Computed values

With r2SCAN+rVV10, we obtain for one He atom in a-HfAl<sub>2</sub>O<sub>5</sub> (at the diffusion-path bottleneck for a single cell, surrounding ring of 4 Al and 4 O, nearest atom of the undisturbed glass 1.26 Å from the centre, closest gas–glass pair He–Al at 1.84 Å) (remark: a learned potential made the glass; bonds of the glass change) a hop distance over the barrier of 3.2 Å, a max net atomic shift over the hop (glass atoms only) of 0.3 Å, a ΔE‡ for that one hop from the shallower to the deeper site (coarser settings) of 0.55 eV and an energy barrier for that single jump from its lower-energy side at coarser settings of 1.54 eV.
With r2SCAN+rVV10, we obtain for one Ar atom in a-Al<sub>3</sub>O<sub>3</sub>N (at the bottleneck of one cell, ring of 6 Al, 2 N and 4 O atoms, centered 0.66 Å from the nearest atom of the unperturbed glass, shortest Ar–Al distance 2.27 Å) (remark: a learned potential made the glass; bonds of the glass change) a hop distance over the barrier of 4.7 Å, a max net atomic shift over the hop (glass atoms only) of 0.5 Å, a ΔE‡ for that one hop from the shallower to the deeper site (coarser settings) of 2.49 eV and an energy barrier for that single jump from its lower-energy side at coarser settings of 3.39 eV.
Calculations on one Kr atom in amorphous Si<sub>28</sub>B<sub>6</sub>P<sub>4</sub>O<sub>75</sub> (BPSG, 3 B : 2 P : 14 Si) (one cell's bottleneck, ring composition 7 Si, 1 B, 3 P, 11 O, center 2.3 Å from the nearest unperturbed host atom, shortest guest–host distance 2.76 Å (Kr–O)) with r2SCAN+rVV10 (remark: the glass is a bond-switching model) yield a hop distance over the barrier of 3.9 Å, a max net atomic shift over the hop (glass atoms only) of 0.7 Å, a ΔE‡ for that one hop from the shallower to the deeper site (coarser settings) of 0.49 eV and an energy barrier for that single jump from its lower-energy side at coarser settings of 0.95 eV.
Calculations on one H2 molecule in a-Al<sub>2</sub>SiO<sub>5</sub> (single-cell bottleneck in a ring containing 3 aluminum, 3 silicon and 6 oxygen atoms, center-to-nearest-atom distance 1.74 Å in the pristine glass, closest approach 2.06 Å between H and O) with r2SCAN+rVV10 (remark: a learned potential made the glass) yield a hop distance over the barrier of 4.0 Å, a max net atomic shift over the hop (glass atoms only) of 0.2 Å, a ΔE‡ for that one hop from the shallower to the deeper site (coarser settings) of 0.66 eV and an energy barrier for that single jump from its lower-energy side at coarser settings of 0.67 eV.
With r2SCAN+rVV10, we obtain for one N2 molecule in hydrogenated amorphous silicon nitride (SiN:H) with 20% H (modelled as Si44N62H26) (at one cell's bottleneck, in a ring of 9 Si and 9 N atoms, centred 1.68 Å from the nearest atom of the undisturbed glass, closest contact N to H 2.06 Å) (remark: the glass is a bond-switching model; for the intact gas, which may also react with the glass) a hop distance over the barrier of 4.0 Å, a max net atomic shift over the hop (glass atoms only) of 0.6 Å, a ΔE‡ for that one hop from the shallower to the deeper site (coarser settings) of 0.04 eV and an energy barrier for that single jump from its lower-energy side at coarser settings of 1.59 eV.
With r2SCAN+rVV10, we obtain for one NH3 molecule in amorphous SiO<sub>2</sub> with one OH group per six Si atoms (Si<sub>36</sub>O<sub>75</sub>H<sub>6</sub> model) (at the bottleneck of one simulation cell, within a ring of 10 Si and 10 O, centered 2.21 Å from the nearest atom of the unperturbed glass, shortest contact H···O 2.02 Å) (remark: the glass is a bond-switching model; a lower path may be missing) a hop distance over the barrier of 1.7 Å, a max net atomic shift over the hop (glass atoms only) of 1.4 Å, a ΔE‡ for that one hop from the shallower to the deeper site (coarser settings) of 0.01 eV and an energy barrier for that single jump from its lower-energy side at coarser settings of 0.69 eV.
With r2SCAN+rVV10, we obtain for one H2 molecule in a-InGaZnO<sub>4</sub> (at one cell's bottleneck, in a ring of 1 Ga, 1 In, 2 Zn and 4 O atoms, centred 2 Å from the nearest atom of the undisturbed glass, closest contact H to Zn 1.97 Å) (remark: a learned potential made the glass; bonds of the glass change; for the intact gas, which may also react with the glass) a hop distance over the barrier of 1.3 Å, a max net atomic shift over the hop (glass atoms only) of 1.7 Å, a ΔE‡ for that one hop from the shallower to the deeper site (coarser settings) of 0.39 eV and an energy barrier for that single jump from its lower-energy side at coarser settings of 0.57 eV.
Calculations on one NH3 molecule in organosilicate glass (SiCOH) with 25% of the bridging O atoms replaced by CH<sub>2</sub> (Si<sub>32</sub>C<sub>16</sub>O<sub>48</sub>H<sub>32</sub> supercell) (single-cell bottleneck, center-to-nearest-atom distance 1.67 Å in the pristine glass, closest approach 2.08 Å between H and O) with r2SCAN+rVV10 (remark: the glass is a bond-switching model) yield a hop distance over the barrier of 3.9 Å, a max net atomic shift over the hop (glass atoms only) of 0.3 Å, a ΔE‡ for that one hop from the shallower to the deeper site (coarser settings) of 0.19 eV and an energy barrier for that single jump from its lower-energy side at coarser settings of 0.42 eV.
With r2SCAN+rVV10, we obtain for one NO molecule in OSG network (SiCOH) of composition Si<sub>27</sub>C<sub>18</sub>O<sub>45</sub>H<sub>54</sub> with 1.5 silicon atoms per CH3 group (single-cell bottleneck, center-to-nearest-atom distance 1.87 Å in the pristine glass, closest approach 2.32 Å between O and H) (remark: the glass is a bond-switching model; the search can miss sites where the gas takes an electron or reacts) a hop distance over the barrier of 6.2 Å, a max net atomic shift over the hop (glass atoms only) of 0.7 Å, a ΔE‡ for that one hop from the shallower to the deeper site (coarser settings) of 0.40 eV and an energy barrier for that single jump from its lower-energy side at coarser settings of 0.59 eV.
With r2SCAN+rVV10, we obtain for one H2O molecule in a-SiCN:H with 39 at.% H (modeled as Si<sub>36</sub>N<sub>22</sub>C<sub>28</sub>H<sub>54</sub>) (at the bottleneck in one periodic cell, closest contact 1.90 Å between H of the gas and H of the glass, opening centred 1.94 Å from the nearest atom of the undisturbed structure) (remark: the glass is a bond-switching model; for the intact gas, which may also react with the glass) a hop distance over the barrier of 4.2 Å, a max net atomic shift over the hop (glass atoms only) of 0.4 Å, a ΔE‡ for that one hop from the shallower to the deeper site (coarser settings) of 0.23 eV and an energy barrier for that single jump from its lower-energy side at coarser settings of 0.45 eV.
Calculations on one CH4 molecule in hydrogenated amorphous carbon (a-C:H) with 36% H (modelled as C96H54) (at one cell's bottleneck, centred 1.52 Å from the nearest atom of the undisturbed glass, closest contact H to H 1.38 Å) with r2SCAN+rVV10 (remark: the glass is a bond-switching model) yield a hop distance over the barrier of 6.6 Å, a max net atomic shift over the hop (glass atoms only) of 0.3 Å, a ΔE‡ for that one hop from the shallower to the deeper site (coarser settings) of 3.30 eV and an energy barrier for that single jump from its lower-energy side at coarser settings of 4.12 eV.
With r2SCAN+rVV10, we obtain for one Ar atom in densified amorphous SiO2 (at one cell's bottleneck, in a ring of 9 Si and 9 O atoms, centred 1.99 Å from the nearest atom of the undisturbed glass, closest contact Ar to O 2.54 Å) (remark: the glass is a bond-switching model) a hop distance over the barrier of 8.5 Å, a max net atomic shift over the hop (glass atoms only) of 0.7 Å, a ΔE‡ for that one hop from the shallower to the deeper site (coarser settings) of 0.94 eV and an energy barrier for that single jump from its lower-energy side at coarser settings of 2.12 eV.